As3 Ba1 Ni3 in No. 223
functional: r²SCAN
nearest-neighbour Ni–As distance: 2.30 Å
nearest-neighbour Ba–Ni distance: 3.63 Å

C10H8Cl4CuN2 in No. 2
functional: r2SCAN+rVV10
nearest-neighbour H–C distance: 1.08 Å
nearest-neighbour N–C distance: 1.33 Å
nearest-neighbour C–Cl distance: 1.72 Å
nearest-neighbour N–Cu distance: 2.01 Å
nearest-neighbour Cu–Cl distance: 2.27 Å

Ru1 Sr1 Y3 in No. 51
functional: r²SCAN
nearest-neighbour Y–Ru distance: 2.72 Å
nearest-neighbour Sr–Y distance: 3.83 Å

CaMg3Ag in Cmmm
functional: r²SCAN
nearest-neighbour Mg–Ag distance: 2.72 Å
nearest-neighbour Ca–Ag distance: 3.15 Å